We ran r2SCAN ΔSCF on HSE06 geometries on a Si atom (bonded to 3 Si at 2.35 to 2.49 Å; 2.1 Å from the defect's centre; 0.6 Å into the Si from the interface) at a Si vacancy (charge 0; 2.0 Å into the Si from the interface) in a stack of coherently strained Si₀.₅Ge₀.₅ on (001) silicon (remark: atoms' shifts narrowly missed their lab check; one small model of the interface; the frozen core made Si's shifts 12% too large in test molecules) and found that its change in the same atom's Si 2p binding energy on introducing the defect is -0.23 eV. When a Si atom (bonded to 1 F at 1.60 Å and 3 Si at 2.34 to 2.36 Å; bonded to the added F; 0.8 Å into the Si from the interface) at a Si dangling bond (backed by three Si, a centre of the Pb family) with added F (charge 0; 0.1 Å into the Si from the interface) in a stack of SiO2 on Si(110) is calculated with HSE06 ΔSCF (remark: atoms' shifts narrowly missed their lab check; one small model of the interface; the frozen core made Si's shifts 12% too large in test molecules), the Si 2p binding energy shift with respect to the average in the interior of defect-free silicon is 0.86 eV. When a Si atom (bonded to 4 O at 1.59 to 1.64 Å; 2.2 Å from the defect's centre; 1.5 Å into the amorphous SiO2 from the interface) at an O vacancy (charge +2; 0.6 Å into the amorphous SiO2 from the interface) in a stack of orthorhombic Hf₀.₅Zr₀.₅O₂(100) film on an amorphous SiO₂ substrate is calculated with HSE06 ΔSCF (remark: atoms' shifts narrowly missed their lab check; one small model of the interface; the alloy is an ordered stand-in; includes a wider rearrangement of the stack; atoms move off their sites; the frozen core made Si's shifts 12% too large in test molecules), the core-level shift (CLS) of Si 2p from its mean binding energy inside the pristine (defect-free) amorphous SiO₂ is 0.14 eV. We ran PBEsol ΔSCF on HSE06 geometries on a Si atom (bonded to 1 F at 1.67 Å and 2 O at 1.70 to 1.86 Å; bonded to the added F; 1.8 Å into the amorphous SiO2 from the interface) at an O vacancy with added 2 F (charge -2; 0.2 Å into the amorphous SiO2 from the interface) in a stack of monoclinic HfO2(001) on amorphous SiO2 (remark: atoms' shifts narrowly missed their lab check; one small model of the interface; atoms move off their sites; the frozen core made Si's shifts 12% too large in test molecules) and found that its core-level shift (CLS) of Si 2p from its mean binding energy inside the pristine (defect-free) amorphous SiO₂ is -3.30 eV, its ΔE_init(Si 2p) relative to the mean binding energy inside defect-free a-SiO₂ is -2.61 eV and its core-hole relaxation contribution to the Si 2p chemical shift vs. the defect-free a-SiO₂ interior average is -0.69 eV. When a Si atom (bonded to 1 O at 1.62 Å, 1 N at 1.84 Å and 2 Si at 2.41 to 2.44 Å; bonded to the added N; 0.8 Å into the Si from the interface) at a Si dangling bond (backed by three Si) with N in place of the Si (charge 0; 1.2 Å into the Si from the interface) in a stack of HfO₂/Si(001) interface is calculated with PBEsol ΔSCF on HSE06 geometries (remark: atoms' shifts narrowly missed their lab check; one small model of the interface; the frozen core made Si's shifts 12% too large in test molecules), the Si 2p binding energy shift with respect to the average in the interior of defect-free silicon is 1.09 eV, the initial-state component of the Si 2p binding-energy shift, referenced to the average peak position inside the pristine silicon is 0.70 eV and the final-state component of the Si 2p CLS (vs. defect-free Si interior average) is 0.39 eV. When a Si atom (bonded to 1 H at 1.79 Å and 4 C at 1.89 to 1.93 Å; bonded to the added H; 6.4 Å into the 4H-SiC from the interface at the C face (000-1) of 4H-SiC) at interstitial H (charge -1; 7.0 Å into the 4H-SiC from the interface at the C face (000-1) of 4H-SiC) in a stack of model 3 of SiO₂ on polar 4H-SiC surfaces is calculated with HSE06 ΔSCF (remark: atoms' shifts narrowly missed their lab check; one small model of the interface; the frozen core made Si's shifts 12% too large in test molecules), the ΔEB(Si 2p) relative to the mean EB inside the 4H-SiC without the defect is -0.56 eV. When the fluorine–silicon complex (F_{O}–Si_{Zr}) in monoclinic ZrO₂ [P2₁/c] (charge -1, on the O site with 4 Zr at 2.15 to 2.27 Å, atom: Si with 3 O at 1.74 to 1.79 Å, part of the defect) is calculated with HSE06 ΔSCF on r2SCAN geometries (remark: such values missed their lab check; the frozen core may make Si's shifts 10 to 20% too large), the Si 2p BE shift referenced to the silicon-on-zirconium defect with charge 0 is -3.15 eV. We ran r2SCAN ΔSCF on a Si atom (bonded to 3 O at 1.63 to 1.68 Å and 1 N at 1.65 Å; bonded to the added N; 4.6 Å into the amorphous SiO2 from the electrode's outer plane) at N on O's site (4.4 Å into the amorphous SiO2 from the electrode's outer plane) in a stack of amorphous SiO2 between Ru(0001) electrodes with 1.1 more O per nm² (remark: atoms' shifts narrowly missed their lab check; one small model of the interface; the shift's zero is unsure by a few tenths of an eV; the frozen core made Si's shifts 12% too large in test molecules) and found that its ΔBE(Si 2p) vs. the defect-free a-SiO₂ average at 3–5.5 Å from the metal is -2.74 eV. When a Si atom (bonded to 2 H at 1.48 to 1.49 Å, 1 O at 1.64 Å and 1 Ge at 2.38 Å; bonded to the added H; 0.2 Å into the amorphous SiO2 from the Si0.75Ge0.25/SiO2 interface at the channel's lower face) at interstitial H (charge 0; spin moment 1 μB; 1.4 Å into the amorphous SiO2 from the Si0.75Ge0.25/SiO2 interface at the channel's lower face) in a stack of HfO₂/SiO₂ on s-Si₀.₇₅Ge₀.₂₅(001) (pseudomorphic to Si) is calculated with PBEsol ΔSCF on HSE06 geometries (remark: atoms' shifts narrowly missed their lab check; one small model of the interface; the alloy is an ordered stand-in; the mean of any spin-split line; the frozen core made Si's shifts 12% too large in test molecules; includes this model's interface dipole), the Si 2p BE shift (reference: mean line position inside defect-free Si₀.₇₅Ge₀.₂₅) is 1.01 eV. We ran HSE06 ΔSCF on r2SCAN geometries on F on C's site next to Si on C's site in 4H-SiC [P63mc] (4H polytype, charge +1, on the C site with 4 Si at 1.89 Å, atom: Si with 4 Si at 2.17 to 2.21 Å, part of the defect) (remark: such values missed their lab check; the frozen core may make Si's shifts 10 to 20% too large) and found that its Si 2p core-level shift with respect to the site-averaged pristine bulk value is -2.37 eV. We ran r2SCAN ΔSCF on HSE06 geometries on a Si atom (bonded to 4 O at 1.59 to 1.63 Å; 3.4 Å from the defect's centre; 2.5 Å into the amorphous SiO2 from the interface) at interstitial H (charge -1; 0.1 Å into the Si0.75Ge0.25 from the interface) in a stack of SiO₂ on Si₀.₇₅Ge₀.₂₅(110) biaxially strained to the Si lattice constant (remark: atoms' shifts narrowly missed their lab check; one small model of the interface; the frozen core made Si's shifts 12% too large in test molecules) and found that its change in the same atom's Si 2p binding energy on introducing the defect is -0.73 eV. We ran r2SCAN ΔSCF on Si on Y's site next to a vacancy of Y in cubic Y2O3 [Ia-3] (charge -2, on the Y site with 6 O at 2.25 to 2.33 Å, atom: Si with 4 O at 1.64 to 1.69 Å, part of the defect) (remark: such values missed their lab check; the frozen core may make Si's shifts 10 to 20% too large) and found that its Si 2p BE shift referenced to the silicon-on-yttrium defect with charge +1 is -0.83 eV, its Si 2p initial-state CLS vs. Si_Y (q = +1) is -0.87 eV and its final-state relaxation contribution to the Si 2p BE shift (reference: Si on the Y sublattice at charge +1) is 0.04 eV. We ran HSE06 ΔSCF on r2SCAN geometries on a platinum atom occupying a silicon lattice site (Pt_{Si}) in β-Si₃N₄ [P6₃/m] (charge -2, atom: Si with 4 N at 1.69 to 1.80 Å and 1 Pt at 2.42 Å, 2.4 Å from the defect) (remark: such values missed their lab check; the ground state's spin is unsure; the frozen core may make Si's shifts 10 to 20% too large) and found that its Si 2p BE shift vs. pristine crystal is -1.57 eV.